Simulation summary

At the hybrid DFT (HSE06) level, the (N(O) + N(O)) complex in hexagonal lanthanum sesquioxide (charge +3, spin 1/2, on the O site with 4 La at a mean 2.39 Å and the O site with 4 La at a mean 2.39 Å, about Ci symmetry, nucleus: La with 6 O at 2.34 to 2.71 Å and 1 N at 2.98 Å, 2.98 Å from the atom with the most spin, mean of 2 alike) (remark: the isotropic part lacks core polarization) shows an isotropic ¹³⁹La hyperfine coupling a of -3.69 MHz and an axial ¹³⁹La hyperfine coupling b (A∥ = a + 2b) of 0.24 MHz. According to hybrid DFT (HSE06), C on O's site next to La on Hf's site in HfZrO4 (Pc) (polar orthorhombic phase, Hf and Zr in alternate (001) planes, charge 0, spin 1/2, on the O site with 2 Hf and 2 Zr at a mean 2.19 Å, about C1 symmetry, nucleus: La with 7 O at 2.29 to 2.79 Å and 1 C at 2.58 Å, part of the defect, 2.58 Å from the atom with the most spin) (remark: this charge is never the stable one; the isotropic part lacks core polarization) has an isotropic ¹³⁹La hyperfine coupling a of -17.9 MHz and an axial ¹³⁹La hyperfine coupling b (A∥ = a + 2b) of 7.24 MHz.